Simulation summary

## cubic W [Im-3m, #229], 1/2⟨111⟩ edge dislocation with an W interstitial, slip vector 1/2⟨111⟩ on (110), line sense along ⟨112⟩, one defect per 7.7 Å of dislocation length
PBEsol results
lowest-energy site to core center distance: 1.6 Å

## cubic SiC [F-43m, #216], Si_i at the 90° C-core Shockley partial, Burgers vector 1/6⟨112⟩, line along ⟨110⟩, glide plane (111), core structure: glide set, with the double-period reconstruction, one defect per 12.3 Å of line
r²SCAN results
remark: an electronic state is unsure
lowest-energy site to core center distance (q = +1): 0.7 Å
Voronoi excess volume, before segregation, of its most favourable core site at charge +1: -0.5 %

## cubic Ge [Fd-3m, #227], Ge vacancy in the core of the 90° partial dislocation of Shockley type, Burgers vector 1/6⟨112⟩, line along ⟨110⟩, glide plane (111), core structure: glide set, with the single-period reconstruction, one defect per 16.1 Å of line
r²SCAN results
lowest-energy site to core center distance (q = -1): 1.6 Å
Voronoi excess volume, before segregation, of its most favourable core site at charge -1: -0.6 %